A surface Ru atom (bonded to 9 Ru, and to Cl and Nb of the adsorbate; 0.1 Å above the adsorbate-free surface's top heavy atom; one of 2 alike) beside intact adsorbed NbCl5 on pristine ruthenium (0001) substrate (surface coverage 0.99 nm⁻²) was studied in RPBE ΔSCF on r2SCAN+rVV10 geometries (remark: its lab check passed, but had no case like this), where its binding energy E_b of the ruthenium 3d5/2 level with respect to the Fermi energy after calibration to one experimental line equals 279.77 eV and its Ru 3d5/2 BE shift from the substrate signal equals -0.23 eV.